GGA-PBEsol gives the solute Mn on the (111) surface of Cu (Fm-3m) (unreconstructed, with the A step (close-packed, with a square microfacet), on the vicinal (557) surface with terraces 12.4 Å wide, one Mn per 7.6 Å of step, with Mn in place of a step-edge Cu atom) (remark: converged only to about 0.04 eV) a change in work function (Φ − Φ_clean) of -0.05 eV.